Cu (space group Fm-3m), cleavage along a (100) plane doped with P at Cu sites, 3.92 P atoms/nm² (1 per 4 primitive surface cells), charge-neutral supercell, cleaved between atomic layers 1.79 Å apart
functional: PBEsol on rescaled r2SCAN geometries
remark: not checked against measurements
W_sep(with P) − W_sep(pure) per P atom for rigid cleavage: -0.70 eV
maximum traction under rigid separation (estimated at the r2SCAN peak-traction opening): 22.0 GPa
relative change in peak traction compared with the pure crystal, estimated at the r2SCAN peak opening: -11.6 %